Computed values

When a (100) film of SrCuO2 (about 9 Å thick) is calculated with r2SCAN, the work function is 2.89 eV. When the (110) surface of HfZrCSi (space group P4/mmm) (5.0 Å film) is calculated with HSE06, the work function is 4.85 eV. When a (110)-oriented MgHfNiZn surface (space group F-43m, cubic) (6.7 Å thick film) is calculated with vdW-DF-cx, the work function is 3.66 eV. We ran HISS on a (010)-oriented CoMnS3 surface (space group P21/m, monoclinic) (9.8 Å thick film) (remark: doubtful) and found that its work function is 6.19 eV. We ran PBEsol on a (101) slab of Fe2Co2Pd (≈11-Å-thick layer with the outermost Co substituted by Mn, indices in the ordered crystal's lattice basis) and found that its work function is 4.07 eV. We ran HSE06 on the (001) surface of RhPt2 (space group I41/amd) (5.8 Å film) and found that its work function is 5.45 eV. We ran HSE06 on a (11-20)-oriented CoNi2InSb surface (space group P-6m2, hexagonal) (4.1 Å thick film) and found that its work function is 4.46 eV. When a (100)-oriented SrPtAl2Si surface (space group I4mm, tetragonal) (12.6 Å thick film) is calculated with SCAN+rVV10, the work function is 3.96 eV. When a (10-10)-oriented YCuIn surface (space group P-62m, hexagonal) (6.4 Å thick film) is calculated with SG4, the work function is 3.12 eV. When the (100) surface of PuMn2Si2 (space group I4/mmm) (7.6 Å film) is calculated with PBEsol, the work function is 3.93 eV. When an atomically thin sheet of ordered Hf0.5Zr0.25Ti0.25Te2 is calculated with HSE06, the work function is 4.80 eV. When a (100)-oriented RuIrO4 surface (space group I41md, tetragonal) (9.5 Å thick film) is calculated with PBEsol, the work function is 5.63 eV.